amorphous InGaZnO$_4$ with a low mass density of 5.24 g cm⁻³, O atom (neighbours Zn at 1.85 Å (which has 3 O), Ga at 1.90 Å (5 O), Ga at 1.95 Å (4 O); 3.53 Å from the defect) at an O vacancy (charge 0; the missing O was bonded to 1 In, 1 Ga and 1 Zn; nearest metals Ga at 1.5 Å, In at 1.9 Å, Zn at 3.0 Å, Zn at 3.4 Å and Zn at 3.7 Å) by LAK with a full core hole on r²SCAN geometries (remark: such values missed their lab check; a learned potential made the glass) -> O K-edge XAS onset shift vs. the same atom in the defect-free structure -0.17 eV, O K-edge XAS spectral centroid relative to that of the same atom in the absence of the defect 0.19 eV
gas-phase negative ion formation via e⁻ + POBr → PO + Br⁻ by PBE0-D3(BJ)//ωB97X-D3(BJ) (remark: not checked against measurements) -> thermochemical threshold at 0 K -0.10 eV
Cl substituting for W at the coincidence interface of tetragonal WSi2(110) with Ta-terminated WC-type TaN(0001), one solute atom per 0.71 nm², matched at 4:9 surface cells, rotated by 0.2°, TaN strained by 3.1% and 2.3% by RPBE (remark: the same calculation in r2SCAN missed its lab check; an idealized interface, with no sites tried inside the TaN; the conductor would break within itself first) -> change in Griffith work of interfacial separation per solute atom (Rice-Wang, negative if embrittling), solute on the TaN fracture surface -4.85 eV
antiparallel two-layer stack with H-MoTe$_2$ below, PtS$_2$ above and atomic planes ordered AbA BaC from the bottom up, sites lettered from the bottom, anions in capitals, strained to a common lattice by HSE06-D3(BJ) on r²SCAN+rVV10 geometries (remark: not checked against measurements) -> electrostatic potential jump from the vacuum below to the vacuum above -176.8 mV